compound & space group & functional & mean distance from the Sn site to its 6 nearest neighbours [Å] \\
\hline
Ge3SnO8 & P2/m & r²SCAN & 2.033 \\